zinc-blende GaAs (F-43m), As on Ga's site next to Ga on As's site, charge +1, spin 1/2, about Cs symmetry, nucleus: As with 4 Ga at 2.44 to 2.48 Å, 3.98 Å from the atom with the most spin, mean of 2 alike / HSE06 (remark: probably depends on the cell's size; sensitive to the k-mesh; the isotropic part lacks core polarization; in a test radical the isotropic part was over 25% off the all-electron value) / ⁷⁵As A-tensor principal value closest to zero 17.9 MHz / principal HFCC A(⁷⁵As), intermediate in magnitude 20.2 MHz / ⁷⁵As hyperfine principal component Azz (largest in magnitude) 99.9 MHz
Ru substituting for Co at the coincidence interface of Si-terminated CoSi2(111) with Ru(0001), most stable site, one solute atom per 0.86 nm², matched at 7:13 surface cells, rotated by 5.2°, Ru strained by 2% and 2% / r2SCAN (remark: an idealized interface, with no sites tried inside the Ru) / d_min(Ru-Si) at the Ru solute 2.47 Å / distance between the ruthenium solute and its closest ruthenium neighbor 2.84 Å / net Bader charge of the Ru solute -0.82 e / Voronoi volume of the Ru solute 13.6 Å³
cubic Al2Sc (Fd-3m), suspended (100)-oriented film, 1.07 nm in thickness,, N = 11 layers, Al-terminated both sides, T = 300 K, current along the better-conducting in-plane <110> axis / PBEsol on rescaled r2SCAN geometries (remark: not checked against measurements) / width-normalized ballistic conductance 5.10 G₀/nm / ballistic conductance normalised to cross-sectional area 0.370 ×10¹⁵ S/m² / specific ballistic conductance (G/A) divided by its bulk value 0.680 / CRTA conductivity divided by the bulk value at identical τ 0.415
beta-Si3N4 (P63/m), Os on Si's site, charge +1, spin 1/2, about Cs symmetry / HSE06 / combined contribution of all nitrogen atoms to the net spin magnetisation 0.39 electrons / combined contribution of all osmium atoms to the net spin magnetisation 0.57 electrons / combined contribution of all silicon atoms to the net spin magnetisation 0.04 electrons
interstitial Zn near the interface of amorphous SiO2 on amorphous InGaZnO4 (model 2), 3.9 Å into the amorphous SiO2 from interface 2, bonded to 3 O at charge +2, unbonded at charge 0 / HISS (remark: one site in one model; shallow levels aren't counted; its depth differs with its charge) / thermodynamically stable charge state for all Fermi levels in the gap of amorphous InGaZnO4 2 e
reaction SiH3CH3* → CH3* + SiH3* on Si-terminated IrSi(011) (axes b < a < c) precovered with 4.4 PF3 per nm², 1.57 nm² of surface per periodic cell / harmonic transition-state theory on r2SCAN+rVV10//rev-vdW-DF2 (remark: the same calculation in rev-vdW-DF2 missed its lab check on clean surfaces' barriers; an adsorbed state may be short-lived) / lg(k_rev/s⁻¹) at 300 °C, site-normalised, unit coverages -9.2
amorphous InGaZnO4, reaction In-O + H2S → In-SH + H-O of one molecule with one In-O bond, at one 2.12 Å bond picked as typical, with the attacked In bonded to 5 O, and the leaving O to 4 In at angles of 90°, 99° and 117° to the bond / PBE0-D3(BJ) on r2SCAN+rVV10 geometries (remark: not checked against measurements; a learned potential made the glass; other bonds change too; the search is unsure in glasses with a metal) / energy of the pre-reaction complex relative to the gas-phase molecule and the bare glass 3.19 eV
cubic TiC (Fm-3m), Hf_Ti center / PBEsol on r2SCAN geometries (remark: not checked against measurements) / dissolution energy of Hf with elemental bulk Hf and Ti as reference states 0.32 eV
4H-SiC, As_i center, 4H polytype, +5 charge state, defect concentration 1×10²⁰ cm⁻³, free-carrier scattering neglected, directionally averaged / HSE06 (partly with r2SCAN force constants) + T-matrix and Boltzmann transport (remark: the same calculation in r2SCAN missed its lab check on dopants that give free carriers; the defect's scattering is probably a little low; from a small supercell, whose images affect the defect strongly) / κ_lat at 300 K with boundary scattering (L = 20 nm) 20.2 W/m-K / κ_lat at 300 K with boundary scattering (L = 100 nm) 38.3 W/m-K / κ_lat at 300 K with boundary scattering (L = 1000 nm) 73.8 W/m-K
gaseous SiH3(hmds), name: (bis(trimethylsilyl)amino)silane / binary-encounter-Bethe (BEB) theory on G0W0 levels//ωB97X-D3(BJ) (remark: not checked against measurements) / total electron-impact ionization cross section Q_ion(10 eV) 0.108 Å² / total electron-impact ionization cross section Q_ion(12 eV) 0.900 Å² / total electron-impact ionization cross section Q_ion(15 eV) 4.29 Å² / total electron-impact ionization cross section Q_ion(20 eV) 12.4 Å² / total electron-impact ionization cross section Q_ion(30 eV) 23.3 Å² / total electron-impact ionization cross section Q_ion(50 eV) 31.4 Å²
hexagonal La2O3 (P-3m1), Ni on La's site, charge +1, spin 2, about Cs symmetry, nucleus: O with 1 Ni at 1.87 Å and 3 La at 2.52 to 2.62 Å, 1.87 Å from the atom with the most spin / DD-PBE0 on HSE06 geometries (remark: a lower, rearranged state exists) / ¹⁷O isotropic hyperfine coupling constant -11.5 MHz / axial component of the ¹⁷O hyperfine tensor, (A∥ − A_iso)/2 4.17 MHz / CQ(¹⁷O) -3.65 MHz / spin density integrated over the atom's Voronoi cell 0.234 electrons
beta-Ga2O3 (C2/m), v_Ga–H_i pair, at the Ga site with 4 O neighbors (average distance 1.84 Å), spin moment 1 μB in the -1 charge state and 0 μB in the -2 charge state, with the -2 charge state in a metastable structure / HSE06 (remark: the host also self-traps holes; such barriers missed their lab check, and real ones can be far lower) / Marcus barrier for valence-band hole capture by the -2 charge state 0.18 eV
thermal ALD of Ru on Ru(10-15) from Ru(PhEt)(chd), then H2, doses: 10 Pa for 2 s then 100 Pa for 10 s, with 5 s purges, PhEt: ethylbenzene, chd: 1,3-cyclohexadiene / a mean-field microkinetic model on r2SCAN+rVV10//rev-vdW-DF2 (worse than guessing on published processes) (remark: this model missed its lab check; every site acts as a step edge in the model; the precursor already loosens a ligand as it lands; the model has no sink for the precursor's carbon, so any that stays limits growth; self-limited growth, with solid C favoured; growth that counts as self-limited may still rise with the dose) / net Ru gain per ALD cycle at a substrate temperature of 300 °C 2.2 atoms/nm²
hydrogenated amorphous Si network (H12Si108) in which 10% of the atoms are H, reaction Si-Si + HCl → Si-Cl + H-Si of one molecule with one Si-Si bond, at one 2.33 Å bond picked for a low transition state, with the attacked Si bonded to 4 Si, and the leaving Si to 4 Si at angles of 89°, 111° and 134° to the bond, in the product / r2SCAN+rVV10 (remark: a learned potential made the glass) / distance of the leaving Si from the Si under attack 2.83 Å / Si···Cl separation of the attacked centre and the guest molecule's Cl 2.22 Å / distance between the Cl of the molecule and the transferred H 2.54 Å / Si···H distance (leaving atom to transferred atom) 1.55 Å
bond-breaking step that turns adsorbed Hf(NH)I3 into adsorbed Hf(NH)I2 plus iodine adatom on Hf/N-terminated HfN(100) / rev-vdW-DF2 (remark: this method missed its lab check) / barrier height from the adsorbed reactant to the transition state 0.63 eV
RuSi (Pm-3m), in compression along [100], other stresses relaxed / r2SCAN / elastic strain energy per atom under a compressive strain of 0.8% 1.2 meV atom⁻¹ / elastic strain energy per atom under a compressive strain of 2% 7.8 meV atom⁻¹ / elastic strain energy per atom under a compressive strain of 4% 33.1 meV atom⁻¹ / elastic strain energy per atom under a compressive strain of 6% 78.6 meV atom⁻¹ / elastic strain energy per atom under a compressive strain of 8% 147.3 meV atom⁻¹ / elastic strain energy per atom under a compressive strain of 10% 241.1 meV atom⁻¹